DFT results

Nd2InGa2 (P4/mbm, no. 127) by r²SCAN+rVV10, for the best-conducting or the mean polarisation (remark: above a zero of ε1 at 0.48 eV that is too damped to count) => ħω_p of the lowest plasmon (most conductive polarisation or polarisation average) 13.03 eV